{"compound": "Ir(111), with a quarter layer of O in fcc hollows (2×2)", "system": "band of the symmetric Pt-C stretch of CH3 bonded to Pt (one mode per cell) at the reacting site after the step Pt(MeCp)Me3 → C9H15Pt* + H* (Pt(MeCp)Me3 dissociates at a C-H bond of the ring's methyl), 1.0 nm² cell", "method": "rev-vdW-DF2", "remark": "such values missed their lab check in r2SCAN+rVV10; the product may have lower forms", "vibrational frequency in the harmonic approximation [1/cm]": 553}
{"compound": "W", "space_group": "Im-3m", "system": "solute Ru on the (110) surface, unreconstructed, with the step along [1-11], on the vicinal (5 4 -1) surface with terraces 11.6 Å wide, one Ru per 8.2 Å of step, with Ru in place of a top-layer W atom in the terrace's middle", "method": "RPBE on rescaled PBEsol geometries", "Ru site moment, m(Ru) [μB]": 0.0}
{"compound": "amorphous SiO2 surface with an OH density of 4.1 nm⁻²", "system": "reaction O-H* + O-TiBr3* → (O)2TiBr2* + HBr (later ligand exchange; following O-H* + TiBr4 → O-TiBr3* + HBr; the grafted Ti is bonded to one O and one OH of the surface), 1.45 nm² slab cell", "method": "ωB97M-V//r2SCAN+rVV10 with a CCSD(T) cluster correction", "remark": "r2SCAN+rVV10 missed its lab check on barriers; one patch of a glass that a learned potential made", "energy barrier [eV]": 0.71, "energy barrier of the reverse surface reaction, from adsorbed products [eV]": 0.53}
{"compound": "tetragonal TiPbO3", "system": "Li_{i} defect", "method": "HSE06", "nearest-neighbour Li–O distance, charge state +1 [Å]": 1.92}